Simulation summary

MoSnSe<sub>4</sub> in P2/m, monoclinic / rev-vdW-DF2 / electronic density of states near the Fermi level (within about 0.2 eV) 0.553 states/eV per atom
LaYAl<sub>2</sub>O<sub>6</sub> in R32, rhombohedral, +1% uniaxial strain along [0001] / TPSS / calculated energy gap 4.67 eV